rev-vdW-DF2 run on MoO2Br on Si-terminated h-MoSi2(10-11) finished: minimum bond length from adsorbed-species molybdenum to surface silicon = 2.46 Å, shortest Mo-Mo bond length at the adsorbate/surface interface = 2.79 Å, minimum bond length from adsorbed-species oxygen to surface silicon = 1.68 Å, minimum bond length from adsorbed-species oxygen to surface molybdenum = 2.18 Å, length of the Mo–Br bond in the adsorbed state = 2.43 Å, largest Mo-O bond length inside the adsorbate = 1.99 Å
rev-vdW-DF2 run on Mo(cyclo[CCHCHCHCHCH]) adsorbed on Si-terminated Mo5Si3(110) finished: minimum bond length from adsorbed-species molybdenum to surface silicon = 2.44 Å, shortest Mo-Mo bond length at the adsorbate/surface interface = 2.81 Å, minimum bond length from adsorbed-species carbon to surface molybdenum = 2.27 Å, largest Mo-C bond length inside the adsorbate = 2.36 Å, longest C–C bond in the adsorbed species = 1.45 Å
rev-vdW-DF2 run on MoCl4 on Si-precovered Mo(110) (10.7 Si/nm²), slab area 1.12 × 10⁻¹⁴ cm² per cell finished: minimum bond length from adsorbed-species molybdenum to surface silicon = 2.51 Å, minimum bond length from adsorbed-species chlorine to surface silicon = 2.28 Å, largest Mo-Cl bond length inside the adsorbate = 2.50 Å